Q: What does ωB97M-V//ωB97X-D3(BJ) give for the reaction SO3(g) + e⁻ → SO2⁺(g) + O(g) + 2e⁻ (remark: not checked against measurements)?
A: The 0 K thermochemical limit for the reaction is 15.80 eV.

Task: estimate the ωB97M-V//ωB97X-D3(BJ) result for the reaction TiF2(NH3)(g) + e⁻ → TiF(NH3)⁺(g) + F(g) + 2e⁻ (remark: not checked against measurements).
Answer: 0 K thermochemical limit for the reaction 12.34 eV

Task: estimate the CCSD(T)//ωB97X-D3(BJ) result for the gas-phase dissociative electron attachment e⁻ + CH2=CMeCOOMe → CH3C(CH2)CO2 + CH3⁻ (parent molecule: methyl methacrylate) (remark: not checked against measurements).
Answer: 0 K thermochemical limit for the reaction 3.67 eV

Q: What does B2GP-PLYP-D3(BJ)//ωB97X-D3(BJ) give for the gas-phase dissociative ionization e⁻ + Ir(PMe3) → Ir + PMe3⁺ + 2 e⁻ (remark: not checked against measurements; includes a large, rough spin-orbit shift)?
A: The 0 K thermochemical limit for the reaction is 10.70 eV.